Simulation summary

Within r2SCAN+rVV10, Zr-site co-substituted BaZrO3 perovskite (1 In + 1 Nb, 8-f.u. cell) (lowest arrangement found, stress-free, space group P-1) (remark: not checked against measurements; its symmetry isn't settled) is found to have an average Ba bond length of 2.956 Å, a shortest Ba–ligand distance of 2.902 Å, a Ba-site ECoN of 11.9, a maximum displacement d_max of Ba from its ideal site of 0.04 Å, an average Zr bond length of 2.094 Å and a shortest Zr–ligand distance of 2.058 Å.